Simulation summary

Within r2SCAN-D4//PBE0-D3(BJ), the gas-phase reaction TiCp2Cl2 + H2 → TiCpHCl2 + CpH (remark: not checked against measurements) is found to have an enthalpy of activation at 298 K (one step, relative to separated reactants) of 167.0 kJ mol⁻¹.